Computed values

formula  symmetry  case  functional  remark  initial-state ΔEB(O 1s) w.r.t. perfect crystal (one atom at r = 3.0 Å from defect center, higher-valued of 2 site types at this r) [eV]  initial-state O 1s core-level binding energy shift relative to the pristine crystal for an atom 3.2 Å from the defect center [eV]  initial-state O 1s core-level binding energy shift relative to the pristine crystal for an atom 3.3 Å from the defect center [eV]
InGaZnO4  P2/m  interstitial Ga, Ga and Zn ordered in rows, charge +3  r2SCAN  such values missed their lab check; metastable, as the same atoms form a lower defect  1.62  0.82  1.42